Computed values

LiSbS₂ (C2/c) was studied in r²SCAN, where its strongest infrared line equals 56 cm-1, its strongest infrared line's intensity equals 632 km/mol, its total infrared intensity equals 2808 km/mol and its highest polar longitudinal frequency equals 337 cm-1.
Within r2SCAN+rVV10, C₄H₆O₆Zn (P2₁/c) is found to have a rms displacement at 298 K (C, a) of 0.124 Å, a rms displacement at 298 K (C, b) of 0.119 Å, a rms displacement at 298 K (C, c) of 0.081 Å, a rms displacement at 298 K (O, a) of 0.144 Å, a rms displacement at 298 K (O, b) of 0.117 Å and a rms displacement at 298 K (O, c) of 0.094 Å.
Ag2CdSnSeS3 (Cm) was studied in r2SCAN+rVV10 and r2SCAN, where its strongest infrared line equals 323 cm-1, its strongest infrared line's intensity equals 329 km/mol, its total infrared intensity equals 1770 km/mol and its highest polar longitudinal frequency equals 353 cm-1.
Within r²SCAN, Al₂WO₆ (P3̄1m) is found to have a nearest neighbours (Al–O) of 1.89 Å and a nearest neighbours (W–O) of 1.93 Å.